First-principles data

LiC12 in P6/mmm by DFT-r2SCAN → DOS within ~0.4 eV of EF 0.121 states/eV per atom
SSe3Ta2 in R3m, under biaxial strain of -3% in the (0001) plane by PBE+D3(BJ) → DOS within ~0.4 eV of EF 0.634 states/eV per atom, E(ε) − E(0) 26.37 meV atom⁻¹, ⟨σ∥⟩ (tension positive) -6.958 GPa
CoGeNi7Si3 in Pm, uniaxial [001] strain of -1.2% by DFT-PBEsol → DOS within ~0.4 eV of EF 0.437 states/eV per atom, E(ε) − E(0) 1.194 meV atom⁻¹, axial stress under uniaxial loading (tensile positive) -2.997 GPa
Zn3Ge3P4Br4 in Imm2 by vdW-DF → DOS within ~0.4 eV of EF 0.285 states/eV per atom